compound  space group  system  method  lowest Γ-point phonon frequency excluding acoustic modes (imaginary reported as negative) [1/cm]
Co2PtNi  I4/mmm  -1% biaxial strain in the (100) plane  EAM (force field)  150.0